Simulation summary

amorphous Al2O3 with 7.2 OH per nm², reaction SiH4 → SiH3* + H*, 1.11 nm² cell, gas at 10 Pa by transition-state theory on ωB97M-V//r2SCAN+rVV10 (remark: r2SCAN+rVV10 missed its lab check on sticking probabilities; includes a surface proton's move; one patch of a glass that a learned potential made; the product can fall back, so it assumes a further step that takes 1 s; the slab has a lower form; with estimated vibrations) => log10 of the net rate per site in s⁻¹ at 150 °C, for this reaction in the absence of competing ones -15.8, log10 of the net rate per site in s⁻¹ at 250 °C, for this reaction in the absence of competing ones -15.4, log10 of the net rate per site in s⁻¹ at 350 °C, for this reaction in the absence of competing ones -15.2, log10 of the net rate per site in s⁻¹ at 450 °C, for this reaction in the absence of competing ones -15.0